| crystal | case | method | remark | result |
|---|---|---|---|---|
| otherwise H-covered Si0.75Ge0.25(001)-2×1, strained to the lattice of Si (−1.0%) | reaction SiH2Cl2(g) → SiH2Cl* + Cl* (dissociative adsorption) at the two atoms of one dimer (bare Si and bare Si), 2.36 nm² cell | transition-state theory on ωB97M-V//r2SCAN+rVV10 | r2SCAN+rVV10 missed its lab check on barriers; one random arrangement of the alloy | log10 of the rate of crossing the barrier in s⁻¹ (from the gas at 1 Torr, per free site, 400 °C) 3.7; log10 of the rate of crossing the barrier in s⁻¹ (from the gas at 1 Torr, per free site, 600 °C) 3.2; log10 of the rate of crossing the barrier in s⁻¹ (from the gas at 1 Torr, per free site, 800 °C) 2.9; log10 of the rate of crossing the barrier in s⁻¹ (from the gas at 1 Torr, per free site, 1000 °C) 2.7; log10 of the rate constant of crossing the barrier in s⁻¹ (from the adsorbed state, 400 °C) 10.9; log10 of the rate constant of crossing the barrier in s⁻¹ (from the adsorbed state, 600 °C) 11.1 |
| Σ19 (532)[-111] symmetric tilt grain boundary in fcc Ir | - | r2SCAN | this method missed its lab check | grain boundary energy 1.565 J/m²; excess volume per area 0.29 Å |
| Co–Ta pair (neutral atoms, isolated) | lowest unrestricted SCF solution located | scalar-relativistic r2SCAN | - | net number of unpaired spins (1.6 Å apart) 2; net number of unpaired spins (1.8 Å apart) 2 |
| β-Si3N4 | defect pair of a vacant nitrogen site and the hydrogen interstitial, +2 charge state, on the 3-fold coordinated N site (N–Si = 1.73 Å) | r2SCAN | such values missed their lab check | initial-state N 1s binding-energy shift from the perfect crystal (one atom 2.7 Å from the defect's centre) 1.25 eV; initial-state N 1s binding-energy shift from the perfect crystal (mean over 2 atoms 2.8 Å from the defect's centre, the 4th highest in value of 4 sorts there) 1.15 eV; initial-state N 1s binding-energy shift from the perfect crystal (mean over 2 atoms 2.8 Å from the defect's centre, the 3rd highest in value of 4 sorts there) 1.24 eV; initial-state N 1s binding-energy shift from the perfect crystal (mean over 2 atoms 2.8 Å from the defect's centre, the 2nd highest in value of 4 sorts there) 1.33 eV; initial-state N 1s binding-energy shift from the perfect crystal (one atom 2.8 Å from the defect's centre, the highest in value of 4 sorts there) 1.44 eV; initial-state N 1s binding-energy shift from the perfect crystal (mean over 2 atoms 3.0 Å from the defect's centre, the lower in value of 2 sorts there) 1.61 eV |